r²SCAN, for the best-conducting or the mean polarisation gives As₃P (R3m) a photon energy at which the interband ε2 reaches 1 for the best-conducting or the mean polarization of 0.45 eV.

r²SCAN, for the best-conducting or the mean polarisation predicts that Li7Ge2 (Cmmm) has a photon energy at which the interband ε2 reaches 1 for the best-conducting or the mean polarization of 0.51 eV.

r²SCAN+rVV10, for the best-conducting or the mean polarisation gives CuHg₂SbF₆ (P3̄1m) a photon energy at which the interband ε2 reaches 1 for the best-conducting or the mean polarization of 0.60 eV and a lowest plasmon energy (best-conducting or mean polarization) of 4.01 eV.

r²SCAN, for the best-conducting or the mean polarisation gives Sr3Au2O4Cl2 (I4/mmm) a photon energy at which the interband ε2 reaches 1 for the best-conducting or the mean polarization of 1.98 eV and a lowest plasmon energy (best-conducting or mean polarization) of 1.86 eV.

r²SCAN+rVV10, for the best-conducting or the mean polarisation gives SrAs (P6₃/mmc) a photon energy at which the interband ε2 reaches 1 for the best-conducting or the mean polarization of 1.69 eV.

r²SCAN, for the best-conducting or the mean polarisation predicts that Lu₂B₂N (R3̄m) has a photon energy at which the interband ε2 reaches 1 for the best-conducting or the mean polarization of 0.99 eV and a lowest plasmon energy (best-conducting or mean polarization) of 1.04 eV.

r²SCAN+rVV10, for the best-conducting or the mean polarisation gives rock-salt GaTe (Fm-3m) a photon energy at which the interband ε2 reaches 1 for the best-conducting or the mean polarization of 1.42 eV and a lowest plasmon energy (best-conducting or mean polarization) of 1.59 eV.

r²SCAN, for the best-conducting or the mean polarisation predicts that NaAu (Pm3̄m) has a photon energy at which the interband ε2 reaches 1 for the best-conducting or the mean polarization of 1.36 eV and a lowest plasmon energy (best-conducting or mean polarization) of 1.09 eV.

r²SCAN+rVV10, for the best-conducting or the mean polarisation gives Li₃AsI (P6₃/mmc) a photon energy at which the interband ε2 reaches 1 for the best-conducting or the mean polarization of 1.06 eV and a lowest plasmon energy (best-conducting or mean polarization) of 2.23 eV.

r²SCAN, for the best-conducting or the mean polarisation predicts that BaPtAs (P-6m2) has a photon energy at which the interband ε2 reaches 1 for the best-conducting or the mean polarization of 0.59 eV and a lowest plasmon energy (best-conducting or mean polarization) of 11.99 eV.

r²SCAN+rVV10, for the best-conducting or the mean polarisation gives KNa₂Ni₂N₂ (P4/mbm) a photon energy at which the interband ε2 reaches 1 for the best-conducting or the mean polarization of 4.43 eV and a lowest plasmon energy (best-conducting or mean polarization) of 3.88 eV.

r²SCAN+rVV10, for the best-conducting or the mean polarisation predicts that BaThTe₄ (Cmcm) has a photon energy at which the interband ε2 reaches 1 for the best-conducting or the mean polarization of 0.70 eV and a lowest plasmon energy (best-conducting or mean polarization) of 12.84 eV.

r²SCAN, for the best-conducting or the mean polarisation predicts that Ti2Mo3S10 (P3m1) has a photon energy at which the interband ε2 reaches 1 for the best-conducting or the mean polarization of 0.80 eV.

r²SCAN+rVV10, for the best-conducting or the mean polarisation gives KBr₂ (I4/mmm) a photon energy at which the interband ε2 reaches 1 for the best-conducting or the mean polarization of 7.04 eV and a lowest plasmon energy (best-conducting or mean polarization) of 4.41 eV.

r²SCAN+rVV10, for the best-conducting or the mean polarisation predicts that BaPtP (P6̄m2) has a photon energy at which the interband ε2 reaches 1 for the best-conducting or the mean polarization of 0.80 eV and a lowest plasmon energy (best-conducting or mean polarization) of 12.29 eV.

r²SCAN, for the best-conducting or the mean polarisation predicts that CaNiAs (P6̄m2) has a photon energy at which the interband ε2 reaches 1 for the best-conducting or the mean polarization of 0.51 eV and a lowest plasmon energy (best-conducting or mean polarization) of 3.08 eV.

r²SCAN+rVV10, for the best-conducting or the mean polarisation gives AgSn2SbTe4 (Cmmm) a photon energy at which the interband ε2 reaches 1 for the best-conducting or the mean polarization of 0.54 eV.

r²SCAN+rVV10, for the best-conducting or the mean polarisation gives TlAgO₂ (R3̄m) a photon energy at which the interband ε2 reaches 1 for the best-conducting or the mean polarization of 2.05 eV.

r²SCAN+rVV10, for the best-conducting or the mean polarisation gives Rb₅Bi₄ (C2/m) a photon energy at which the interband ε2 reaches 1 for the best-conducting or the mean polarization of 0.31 eV and a lowest plasmon energy (best-conducting or mean polarization) of 0.82 eV.

r²SCAN+rVV10, for the best-conducting or the mean polarisation predicts that Ba₂PbSb₂ (Immm) has a photon energy at which the interband ε2 reaches 1 for the best-conducting or the mean polarization of 0.41 eV.

r²SCAN+rVV10, for the best-conducting or the mean polarisation gives ScHg₄H₃ (P3m1) a photon energy at which the interband ε2 reaches 1 for the best-conducting or the mean polarization of 0.31 eV.

r²SCAN, for the best-conducting or the mean polarisation predicts that 1H-CaAlSi has a photon energy at which the interband ε2 reaches 1 for the best-conducting or the mean polarization of 0.96 eV and a lowest plasmon energy (best-conducting or mean polarization) of 0.96 eV.

r²SCAN+rVV10, for the best-conducting or the mean polarisation predicts that LuHCl (P4/nmm) has a photon energy at which the interband ε2 reaches 1 for the best-conducting or the mean polarization of 1.44 eV and a lowest plasmon energy (best-conducting or mean polarization) of 1.24 eV.

r²SCAN+rVV10, for the best-conducting or the mean polarisation gives Ag₂ZnCl₆ (C2) a photon energy at which the interband ε2 reaches 1 for the best-conducting or the mean polarization of 0.59 eV and a lowest plasmon energy (best-conducting or mean polarization) of 2.89 eV.

r²SCAN+rVV10, for the best-conducting or the mean polarisation predicts that SrCuP (P63/mmc) has a photon energy at which the interband ε2 reaches 1 for the best-conducting or the mean polarization of 1.69 eV.

r²SCAN, for the best-conducting or the mean polarisation gives Ba2SnSbO6 (Fm-3m) a photon energy at which the interband ε2 reaches 1 for the best-conducting or the mean polarization of 0.62 eV and a lowest plasmon energy (best-conducting or mean polarization) of 1.88 eV.

r²SCAN+rVV10, for the best-conducting or the mean polarisation gives TaNbCCl₂ (R3m) a photon energy at which the interband ε2 reaches 1 for the best-conducting or the mean polarization of 0.76 eV and a lowest plasmon energy (best-conducting or mean polarization) of 0.66 eV.